compound  case  theory  result
transition state of the gas-phase ligand exchange SiH2I2 + SiH2I2 → SiHI3 + SiH3I  singlet path  ωB97X-D3(BJ)  breaking Si–H bond length 1.59 angstrom; Mayer bond order of the breaking Si–H bond 0.48; breaking Si–I bond length 2.75 angstrom; Mayer bond order of the breaking Si–I bond 0.63; Si···I separation in the nascent bond 2.85 angstrom; MBO of the forming Si–I bond 0.54
first intermediate in the aqueous cleavage of the Si-H bond of Si(SiH3)F2-H (a cluster model of silicon) by HF2⁻ with NH4⁺  3 further explicit waters, etchant at 1 mol/L, its parts already together, associative path; at this point: adduct  B3LYP-D4/C-PCM  Si–H(leaving group) distance 1.479 angstrom
first-order saddle point on the gas-phase protolysis pathway from SiH2I2 + (CH3)2NNH2 to SiHI2NHN(CH3)2 + H2  singlet path  ωB97X-D3(BJ)  breaking Si–H bond length 1.77 angstrom; Mayer bond order of the breaking Si–H bond 0.52; breaking H–N bond length 1.26 angstrom; Mayer bond order of the breaking H–N bond 0.40; Si···N separation in the nascent bond 1.84 angstrom; MBO of the forming Si–N bond 0.84
protolysis reaction NH3 + SiH2(N(CH3)2)(NH2) → H2 + SiH(N(CH3)2)(NH2)2 in the gas phase  -  ωB97X-D3(BJ)  Si–H bond distance (reacting bond, first reactant) 1.49 angstrom; Si-H Mayer BO (reacting bond, reactant 1) 0.95; Hirshfeld charge of Si in the first reactant 0.38 e; reacting H-N bond distance in reactant 2 1.01 angstrom; Mayer bond index for the H-N bond that reacts in the second reactant 1.00
first transition state in the aqueous oxidation of the Si-H bond of Si(SiH3)2(OH)-H (a cluster model of silicon) by ClO⁻  3 further explicit waters, etchant at 1 mol/L, multistep oxidation; at this point: Si-O forms  B3LYP-D4/C-PCM  Si–H(leaving group) distance 1.488 angstrom; imaginary frequency magnitude 39 cm-1; interatomic distance r(Si-O) for the developing bond 2.239 angstrom; angle between the incoming and leaving groups at the reaction center 74 degrees
second transition state in the aqueous oxidation of the Si-H bond of Si(SiH3)(OH)2-H (a cluster model of silicon) by H2SO5  3 further explicit waters, etchant at 1 mol/L, its parts already together, multistep oxidation; at this point: H-O forms, Si-H breaks, O-O breaks and 2 H transfers  B3LYP-D4/C-PCM  Si–H(leaving group) distance 1.570 angstrom; imaginary frequency magnitude 584 cm-1
the first transition state in the aqueous cleavage of the Si-H bond of Si(OH)3-H by F⁻ with NH4⁺  3 further explicit waters, etchant at 1 mol/L, its parts already together, associative path; at this point: Si-F forms  B3LYP-D4/C-PCM  Si–H(leaving group) distance 1.471 angstrom; imaginary frequency magnitude 113 cm-1; interatomic distance r(Si-F) for the developing bond 2.152 angstrom; angle between the incoming and leaving groups at the reaction center 78 degrees